Computed values

r²SCAN+rVV10 predicts that LiY3Te4 (space group R-3m) has a theoretical density of 5.69 g/cm3, an E$_{hull}$ (compound itself excluded from the hull) of 23 meV per atom, a cohesive energy of the solid of 4.62 eV atom⁻¹ and a DOS at the Fermi level of 0.37 per eV per atom.

r²SCAN, from the elastic constants predicts that KAlSb$_{4}$ (space group No. 62) has a polycrystalline longitudinal sound velocity of 3.18 km/s, a polycrystalline transverse sound velocity of 1.92 km/s and a Debye temperature θ$_{D}$ calculated from elastic constants of 193 K.

DFT-r2SCAN predicts that PuNi$_{2}$Ge$_{2}$ (space group No. 139) has a theoretical density of 10.32 g/cm3, an E$_{hull}$ (compound itself excluded from the hull) of 13 meV per atom, a cohesive energy of the solid of 4.64 eV atom⁻¹ and a DOS at the Fermi level of 1.00 per eV per atom.

r²SCAN with the gap of G0W0@r²SCAN, with independent particles gives Tl3AsO4 (space group P63) (gap: G0W0, wavelength: 365, pitch: 164, height: 292) a refractive index n of the film at 365 nm of 2.19 and an extinction coefficient k of the film at 365 nm of 0.00.

AMSET without the carriers' screening of phonons (r²SCAN's bands fitted to HSE06's, with spin-orbit coupling) gives BaSnI$_{4}$ (space group No. 13) an AMSET-calculated electron mobility μ$_{e}$ at 900 K of 0.0 cm²/Vs, a maximum n-type power factor at 900 K (AMSET) of 0.7 μW/(cm K²), a S (AMSET, n$_{e}$ = 10¹⁹ cm⁻³, T = 900 K) of -555 μV K⁻¹, a zT_max (n-type, 900 K, assumed κ$_{lat}$) of 0.06, a μ$_{e}$ (AMSET, 900 K, second-best axis) of 0.0 cm²/Vs and a polar optical phonon scattering rate of electrons in the pure crystal at 900 K of 2212.3 per ps.

revTPSS predicts that Cs$_{12}$K$_{3}$Au$_{4}$ (space group No. 229) has a magnetic moment of 0.00 μ_B/atom.

an optimally tuned hybrid with spin-orbit coupling predicts that Ag$_{2}$GaBO$_{4}$ (space group No. 82) has a calculated E$_{g}$ of 3.43 eV.

BSE on r²SCAN gives Zn$_{2}$BeO$_{3}$ (space group No. 44) an O K-edge XLD of 0.94 Mb and a BSE core-exciton binding energy of the first O K-edge peak of -1.8 eV.

Boltzmann equation in the hybrid HSE06 gives BaIn$_{2}$P$_{2}$ (space group No. 11) a wave-like tunneling fraction of κ$_{L}$ at room temperature from the Boltzmann transport equation with HSE06 of 4.89 %, a ratio of maximum to minimum directional lattice thermal conductivity at room temperature from the Boltzmann transport equation with HSE06 of 3.10, a HSE06-BTE phonon thermal conductivity at room temperature, minimised over all directions of 1.36 W/(m K), an average fractional linewidth Γ/ω at room temperature from the HSE06 phonon BTE of 1.12 % and an orientation-averaged phonon thermal conductivity at room temperature calculated with the HSE06 hybrid functional of 2.6 W/(m K).

DFT-r2SCAN gives Na2MgSn (space group P63/mmc) a bulk modulus of 26 GPa.

AMSET without the carriers' screening of phonons (r²SCAN's bands fitted to HSE06's, with spin-orbit coupling) gives olivine-type Mg$_{2}$GeS$_{4}$ a fraction of hole scattering due to polar phonons in the pure crystal at room temperature of 96 %, an AMSET peak σS² along the most favorable axis divided by σS² along the least favorable axis at equal p-type doping and 300 K of 1.9, a peak thermoelectric power factor (PF) for holes along the most favorable axis calculated with AMSET at room temperature of 5.1 μW/(cm K²), an AMSET electrical conductivity at room temperature for a hole concentration of 10¹⁹ cm⁻³ of 10 S/cm and a hole drift mobility μ computed using AMSET at a carrier density of 10¹⁹ cm⁻³ and 300 K of 7 cm²/Vs.

DFT-HSE06 predicts that SrDy2O4 (space group Pnma) (remark: 4f levels left out) has a calculated E$_{g}$ of 5.22 eV.

DFT-r2SCAN predicts that Ba$_{4}$Sc$_{3}$O$_{10}$ (space group No. 139) has an elastic shear modulus of 47 GPa and a Young's modulus (Y) of 125 GPa.

DFT-r2SCAN predicts that Th2(CN2)N2 (space group P-3m1) has a cell volume per atom of 16.4 Å³ per atom.

linear response in r²SCAN predicts that FeB-type YCu (space group Pnma) has an EPC constant λ of 0.40.

DFT-r2SCAN gives Ga$_{2}$CS (space group No. 122) a max. principal κ$_{L}$ (300 K, BTE, r2SCAN) of 29.19 W/(m K).